At the r2SCAN meta-GGA level, an O atom (bonded to 1 Ga and 3 Zn; 3.77 Å from the defect) at an O vacancy holding one H (charge -1; as H on metal; the missing O was bonded to 2 In and 2 Ga; nearest metals Ga at 1.8 Å, Ga at 2.3 Å, In at 2.5 Å, Zn at 3.4 Å and In at 3.5 Å) in amorphous phase of InGaZnO4 (270 K/ps quench) (remark: not checked against measurements; a learned potential made the glass; the structure isn't a minimum in HSE06; it may ionize in a larger cell; metals trap two of the electrons, and in HSE06 such forms are almost never as stable as charge +1; includes a lasting rearrangement of the glass; without the cell's charged background, about 0.2 eV higher per unit of positive charge; with the core hole its sign may differ) shows an initial-state O 1s core-level binding energy shift relative to the O average in the defect-free film of 0.10 eV and an initial-state O 1s core-level binding energy shift relative to the same atom in the defect-free structure of -0.27 eV.